Computed values

With DFT-HSE06, we obtain for tetragonal CuAl2Se4 (copper aluminum selenide) in I-42m, No. 121 a mean density of states in a window of roughly ±0.2 eV centred on EF of 0.447 states/eV per atom.
With optB86b-vdW, we obtain for the (001) surface of MnAu2Sn6 in Immm (14.3 Å film) (remark: doubtful) a mean density of states in a window of roughly ±0.2 eV centred on EF of 0.498 states/eV per atom.
Calculations on the tetragonal intermetallic MgIr4 (110) surface in I4/m, No. 87 (8.6 Å thick) with DFT-r2SCAN yield a mean density of states in a window of roughly ±0.2 eV centred on EF of 0.890 states/eV per atom.
Calculations on orthorhombic PtTe5 (platinum telluride) in Cmmm, No. 65 with DFT-HSE06 yield a mean density of states in a window of roughly ±0.2 eV centred on EF of 0.228 states/eV per atom.
With DFT-r2SCAN, we obtain for the orthorhombic intermetallic MgPdGa (010) surface in Pnma, No. 62 (6.3 Å thick) (remark: doubtful) a mean density of states in a window of roughly ±0.2 eV centred on EF of 0.369 states/eV per atom.
With GAM, we obtain for the (110) surface of V8Co in I4/mmm (12.3 Å film) a mean density of states in a window of roughly ±0.2 eV centred on EF of 1.257 states/eV per atom.
With DFT-r2SCAN, we obtain for rhombohedral AgInSe2 (silver indium selenide) in R-3m, No. 166 a mean density of states in a window of roughly ±0.2 eV centred on EF of 0.223 states/eV per atom and a Fermi velocity averaged over the Fermi surface of 3.520 10⁵ m/s.
With r2SCAN+D3(BJ)-ATM, we obtain for tetragonal intermetallic HfTiCu in P4/nmm, No. 129 a mean density of states in a window of roughly ±0.2 eV centred on EF of 0.496 states/eV per atom.
Calculations on the tetragonal Y3CBi (101) surface in P4/mbm, No. 127 (7.9 Å thick) with SG4 yield a mean density of states in a window of roughly ±0.2 eV centred on EF of 0.779 states/eV per atom.
Calculations on the quaternary Heusler TiFeCoSn (110) surface (8.5 Å thick) with DFT-PBEsol (remark: doubtful) yield a mean density of states in a window of roughly ±0.2 eV centred on EF of 0.655 states/eV per atom, a spin polarization ratio near the Fermi energy of -19.78 % and a largest atomic spin magnetic moment of 1.022 μB.
Calculations on a (100)-oriented surface of tetragonal Zr2TaSi2 (zirconium tantalum silicide) in P4/mbm, No. 127 (13.7 Å thick) with DFT-r2SCAN yield a mean density of states in a window of roughly ±0.2 eV centred on EF of 0.715 states/eV per atom.
Calculations on a (100)-oriented surface of tetragonal Sr2IrNiO6 (strontium iridium nickel oxide) in I4/m, No. 87 (8.2 Å thick) with DFT-PBEsol yield a mean density of states in a window of roughly ±0.2 eV centred on EF of 0.454 states/eV per atom, a spin polarization ratio near the Fermi energy of -22.81 % and a largest atomic spin magnetic moment of 1.287 μB.
Calculations on the tetragonal intermetallic Zr5AlPb2 (101) surface in I4/mcm, No. 140 (4.9 Å thick) with HSEsol yield a mean density of states in a window of roughly ±0.2 eV centred on EF of 0.726 states/eV per atom.
Calculations on tetragonal intermetallic Nb3Ir4Zn in P4/mmm, No. 123 with HSE12 yield a mean density of states in a window of roughly ±0.2 eV centred on EF of 0.603 states/eV per atom.
With SG4, we obtain for a (100)-oriented surface of tetragonal SrZn2AlSi (strontium zinc aluminum silicide) in I4mm, No. 107 (4.2 Å thick) a mean density of states in a window of roughly ±0.2 eV centred on EF of 0.469 states/eV per atom.
With DFT-r2SCAN, we obtain for the (100) surface of Sc2Se in Pnma (10.8 Å film) a mean density of states in a window of roughly ±0.2 eV centred on EF of 0.939 states/eV per atom.
With r2SCAN+SOC, we obtain for orthorhombic intermetallic Sc5Bi in Cmmm, No. 65 a mean density of states in a window of roughly ±0.2 eV centred on EF of 1.526 states/eV per atom.
Calculations on a (10-10)-oriented surface of hexagonal Hf2CrB6 (hafnium chromium boride) in P6/mmm, No. 191 (9.2 Å thick) with DFT-PBEsol (remark: doubtful) yield a mean density of states in a window of roughly ±0.2 eV centred on EF of 0.325 states/eV per atom and a largest atomic spin magnetic moment of 1.033 μB.
Calculations on the (001) surface of Mg2LaY2 in Cmcm (11.0 Å film) with HSE12s yield a mean density of states in a window of roughly ±0.2 eV centred on EF of 1.118 states/eV per atom.
With DFT-PBEsol, we obtain for tetragonal MgY2S3 (magnesium yttrium sulfide) in I4/mmm, No. 139 a mean density of states in a window of roughly ±0.2 eV centred on EF of 0.266 states/eV per atom, a shear modulus (VRH average) of 57.15 GPa, a Young's modulus (Voigt–Reuss–Hill average) of 142.4 GPa, an elastic modulus C11 of 173.2 GPa, an elastic modulus C12 of 86.63 GPa and an elastic modulus C13 of 31.70 GPa.
Calculations on a (11-20)-oriented surface of rhombohedral Ti2GaC (titanium gallium carbide) in R3m, No. 160 (4.6 Å thick) with DFT-PBEsol yield a mean density of states in a window of roughly ±0.2 eV centred on EF of 0.878 states/eV per atom.
With rev-vdW-DF2, we obtain for tetragonal BaPdP (barium palladium phosphide) in I4_1md, No. 109 a mean density of states in a window of roughly ±0.2 eV centred on EF of 0.588 states/eV per atom.
With DFT-HSE06, we obtain for a (010)-oriented film of Ba4Ag2N (barium silver nitride) (approximately 12 Å thick, indexed in the ordered unit cell, with Ca on the outermost Ba sites) a mean density of states in a window of roughly ±0.2 eV centred on EF of 0.672 states/eV per atom.
With vdW-DF, we obtain for monoclinic intermetallic IrCu in C2/m, No. 12 a mean density of states in a window of roughly ±0.2 eV centred on EF of 1.073 states/eV per atom.